Calculated properties

## K5BiO5 (C2/m)
AM05 results
electron effective mass: 0.51 m_e

## trigonal SrMg<sub>5</sub>P<sub>4</sub> (P-3m1), +1.5% shear deformation between [11-20] and [0001]
HSE03 results
theoretical smallest direct gap: 2.465 eV

## orthorhombic Hf<sub>2</sub>Ti<sub>2</sub>In (Pmmm), +1% biaxial strain parallel to (001)
PBEsol results
remark: doubtful
energy relative to the unstrained cell: 1.361 meV/atom

## HfSn4Se10 (P-3m1), -3% uniaxial strain along [1-100]
HSE06+D3 results
lattice constant a: 3.720 Å
lattice constant c: 31.97 Å
density: 6.139 g/cm³
mean distance to the nearest neighbour: 2.656 Å
shortest distance from Hf to its first shell of neighbours: 2.646 Å
longest distance from Hf to its first shell of neighbours: 2.675 Å